First-principles data

We ran PBEsol on HSE06 geometries on substitutional Au on the Hf site in monoclinic HfO2 [P21/c] (charge 0, spin 1/2, about C1 symmetry, nucleus: O with 2 Hf at 2.07 to 2.10 Å and 1 O at 2.36 Å, with the most spin) (remark: this charge is never the stable one) and found that its isotropic part of the ¹⁷O hyperfine tensor is -25.3 MHz, its ¹⁷O axial hyperfine parameter b with A∥ = a + 2b is -93.0 MHz, its nuclear quadrupole coupling constant of ¹⁷O is -9.80 MHz and its site spin magnetisation (Voronoi-cell integration) is 0.619 electrons. When substitutional Mg on the Si site paired with a H interstitial defect in low quartz (SiO2) (charge 0, spin 1/2, about C1 symmetry, nucleus: O with 2 Si at 1.61 to 1.62 Å, 5.06 Å from the atom with the most spin) is calculated with r2SCAN on HSE06 geometries (remark: in a test radical the isotropic part was over 25% off the all-electron value), the isotropic part of the ¹⁷O hyperfine tensor is -8.58 MHz and the ¹⁷O axial hyperfine parameter b with A∥ = a + 2b is -8.11 MHz.